[r2SCAN+rVV10] hydroxylated monoclinic ZrO2(-111), with 4.5 bridging OH per nm², surface O atom (bonded to 2 Zr, and to Zr of the adsorbate; 0.4 Å below the adsorbate-free surface's top heavy atom) beside the adsorbed product of the step O-H* + O-Zr(NMe2)3* → (O)2Zr(NMe2)2* + HNMe2 (earlier: Zr(NMe2)4 binds at O-H and loses NMe2 as HNMe2), coverage 0.75 per nm² (remark: the product may have lower forms): shortest O–Zr bond length = 2.05 Å, largest bond length d(O–Zr) = 2.18 Å, oxygen–zirconium bond distance to the adsorbate = 2.04 Å